DFT results

Task: estimate the r²SCAN+rVV10 with HSE06 band edges result for an Ir substitutional on Zn (Ir_Zn) in ZnTe (remark: such peaks were too low in GaN).
Answer: emission peak if radiative (hole capture at charge -1) 1.05 eV

Q: What does r²SCAN with HSE06 band edges give for a H substitutional on Sb (H_Sb) in Al8SbAs7 [F-43m] (chemically ordered alloy) (remark: such peaks were too low in GaN)?
A: The emission peak if radiative (electron capture at charge +2) is 0.40 eV.

Task: estimate the r²SCAN+rVV10 with HSE06 band edges result for a Pd substitutional on Mg (Pd_Mg) in Mg3CdTe4 [P-43m] (chemically ordered alloy) (remark: such peaks were too low in GaN).
Answer: emission peak if radiative (hole capture at charge -1) 1.19 eV

Task: estimate the r²SCAN+rVV10 with HSE06 band edges result for a Ni substitutional on Cd (Ni_Cd) in CdTe (remark: such peaks were too low in GaN; this method missed its lab check on levels).
Answer: emission peak if radiative (hole capture at charge -1) 1.00 eV

Task: estimate the r²SCAN with HSE06 band edges result for a W substitutional on Al (W_Al) in Ga3AlP4 [P-43m] (chemically ordered alloy) (remark: such peaks were too low in GaN).
Answer: emission peak if radiative (hole capture at charge 0) 1.10 eV

Task: estimate the r²SCAN with HSE06 band edges result for a Cu substitutional on Ta (Cu_Ta) in ferroelectric LiTaO3 (remark: such peaks were too low in GaN; this method missed its lab check on levels).
Answer: emission peak if radiative (hole capture at charge -3) 1.92 eV

Task: estimate the r²SCAN with HSE06 band edges result for interstitial Cl (Cl_i) in cubic La2O3 [Ia-3] (remark: a lower state may be missing; the guest may have taken a host atom's site; such peaks were too low in GaN).
Answer: emission peak if radiative (electron capture at charge 0) 2.69 eV